{"formula": "NaAlSe2(010)", "sg": "No. 15", "case": "13.2 Å film", "xc": "SCAN", "electron affinity [eV]": 2.84}
{"formula": "CsAsH2", "sg": "Cm", "case": "(010) surface, 11.9 Å film", "xc": "WC", "electron affinity [eV]": 1.36}
{"formula": "In2S2Se", "sg": "R-3m", "case": "sheet, 1 layer", "xc": "LDA", "electron affinity [eV]": 5.94}
{"formula": "SiC", "case": "substitutional P impurity at the Si site in a sheet, 2.78% P", "xc": "r2SCAN", "electron affinity [eV]": 2.60}